Computed values

substitutional Ge_(1−x)Mg_x (Fd-3m, x = 3.12%, [Mg] = 1.4×10²¹ cm⁻³), neutral dopants in a periodic supercell, undoped r2SCAN lattice parameters, without SOC, CBM taken at L; HSE06 on r2SCAN geometries (remark: this method missed its lab check; the band edge that is followed isn't the host's outermost in this method); calculated ΔEg on doping (host-like band edges): -0.241 eV
Tl-doped β-Ga2O3 (C2/m, 1.67% of Ga sites substituted, 6.3×10²⁰ cm⁻³), charge-neutral periodic doping, site bonded to 6 oxygen atoms, cell fixed to the undoped r2SCAN lattice, dopant site symmetry m, no spin-orbit interaction; LAK on r2SCAN geometries (remark: the same calculation in HSE06 missed its lab check; another form is close in energy, and other methods may prefer it); calculated ΔEg on doping (host-like band edges): -0.071 eV